First-principles data

| Crystal | Space group | Case | Functional | Result |
|---|---|---|---|---|
| InCuSb | I4mm | lattice fixed to that of AgInSb | r2SCAN | mean nearest-neighbour (NN) spacing 2.855 Å; average distance from the Cu site to its 12 nearest neighbors 2.988 Å |
| WPO4F | C2/c | +2% biaxial strain in the (001) plane, other dimensions held | r2SCAN | mean nearest-neighbour (NN) spacing 1.668 Å; shortest W nearest-neighbour distance 1.998 Å; distance from tungsten to the furthest atom in its first coordination sphere 2.006 Å |
| CoRu3MoTi3 | P4mm | +3% equibiaxial strain in (100), other strain components zero | PBEsol | mean nearest-neighbour (NN) spacing 2.653 Å; shortest Ru nearest-neighbour distance 2.659 Å; distance from ruthenium to the furthest atom in its first coordination sphere 3.299 Å |
| Zr3HfSiO10 | R3m | lattice fixed to that of HfZr3TiO10 | r2SCAN | mean nearest-neighbour (NN) spacing 2.083 Å; average distance from the Si site to its 8 nearest neighbors 2.032 Å |
| Nb5B6 | Cmmm | -2.4% equibiaxial strain in (100), other strain components zero | r2SCAN | mean nearest-neighbour (NN) spacing 2.070 Å; shortest B nearest-neighbour distance 1.763 Å; distance from boron to the furthest atom in its first coordination sphere 1.883 Å |
| Cu4Ti3SiGe | P-6 | lattice fixed to that of Hf3Cu4SiGe | r2SCAN | mean nearest-neighbour (NN) spacing 2.491 Å; average distance from the Ti site to its 15 nearest neighbors 2.974 Å |
| R-Nb2O5 | - | +2.4% strain along the [001] axis, no transverse cell relaxation | HSE06 | mean nearest-neighbour (NN) spacing 1.839 Å; shortest Nb nearest-neighbour distance 1.749 Å; distance from niobium to the furthest atom in its first coordination sphere 2.313 Å |
| Ag2Sb2MnSe6 | C2/m | lattice fixed to that of Ag2Sb2MnS6 | r2SCAN | mean nearest-neighbour (NN) spacing 2.632 Å; Se-site bond distance averaged over the first neighbor shell 2.687 Å |